Task: estimate the r²SCAN result for the NiNb2Si2(31-1) surface [C2/m] (remark: on (31−1), with the saddle 0.57 eV below the gas).
Answer: r2SCAN H2(g) dissociative chemisorption barrier 0 eV